{"formula": "a-InGaZnO4 obtained at a quenching rate of 3 K ps⁻¹", "case": "Ga atom (bonded to 4 O; 3.78 Å from the defect) at interstitial H (charge -1; as H on metal; nearest metals In at 1.8 Å, Ga at 2.1 Å, Ga at 2.6 Å, Ga at 2.8 Å and Ga at 2.8 Å)", "xc": "HSE06 on r2SCAN geometries", "remark": "such values missed their lab check; a learned potential made the glass; usually not the lowest form at this charge; includes a lasting rearrangement of the glass", "⁷¹Ga C_Q [MHz]": 16.8}